Computed values

## a single Co adatom on monolayer h-BN under 3% of biaxial tension
r2SCAN+rVV10 results
closest B separation at the energetically most favourable adsorption site: 2.32 Å
adsorption height at the most stable site, measured from the clean surface's topmost atom: 1.77 Å
Bader charge at the preferred adsorption site: 0.14 e
magnitude of the Hirshfeld atomic spin population N↑ − N↓ of the adatom at the minimum-energy site: 2.78 μB